DFT results

We ran LDA on Ba2AsSbS6 (Fm-3m) and found that its density of states within about 0.2 eV of the Fermi level is 0.451 states/eV per atom.

We ran PET-OMat-S (machine-learned potential) on La₃Sc₃Tl₂C₂ (P-4m2, no. 115) and found that its formation energy is -0.38 eV per atom.

We ran r²SCAN on LiBiTeO6 (Imma) (+0.5% biaxial strain in the (001) plane) and found that its lattice constant a is 7.317 Å, its lattice constant b is 7.377 Å, its lattice constant c is 10.35 Å, its density is 5.228 g/cm³, its mean distance to the nearest neighbour is 2.010 Å and its shortest distance from O to its first shell of neighbours is 1.911 Å.

When Al₃Fe (Pm-3m, no. 221) (-1.2% equibiaxial strain in (110)) is calculated with MEAM (force field), the energy relative to the unstrained cell is 2.005 meV/atom and the mean in-plane stress, positive in tension is -1.837 GPa.

We ran PBEsol on Au₃Cu₃Sn₂ (Amm2, no. 38) (+3% uniaxial strain parallel to [100]) and found that its longest distance from Sn to its first shell of neighbours is 3.053 Å and its mean transverse strain is -1.488 %.

When WMoS3Se (P3m1) is calculated with PET-OMat-S+D3(BJ) (machine-learned potential), the volume is 18.1 Å³ per atom.

When TaMoSTe₃ (P3m1, no. 156) is calculated with LDA (remark: doubtful: it includes the strain energy of another functional's geometry), the formation energy is -0.38 eV per atom.

When InGaS2 (P-3m1) is calculated with PBE+D3(BJ), the volume is 23.8 Å³ per atom.

Measurements on unstrained LiBi (tetragonal, P4/mmm) find a density of 7.43 g/cm³ (X-ray). Measurements on unstrained LiBi (tetragonally distorted CsCl (AuCu type), P4/mmm) find c = 4.247 Å. We ran PBEsol on CuAu-type LiBi (+0.8% uniaxial strain parallel to [100]) (remark: doubtful: the k-mesh, or the interpolation on it, may be too coarse) and found that its lattice constant c is 4.160 Å, its density is 7.802 g/cm³, its mean distance to the nearest neighbour is 3.139 Å and its shortest distance from Li to its first shell of neighbours is 3.139 Å.

When MoPtSe₄ (P2/m, no. 10) is calculated with r2SCAN+rVV10 (remark: doubtful: it includes the strain energy of another functional's geometry), the formation energy is -0.30 eV per atom.

When TaRe₃S₆Te₂ (P-6m2, no. 187) is calculated with PBE+D3(BJ), the formation energy is -0.43 eV per atom.

When Hf₂ZrCN₂ (I4/mmm, no. 139) is calculated with PBEsol, the lattice constant a is 3.212 Å, the lattice constant c is 13.72 Å, the density is 11.46 g/cm³ and the mean distance to the nearest neighbour is 2.260 Å.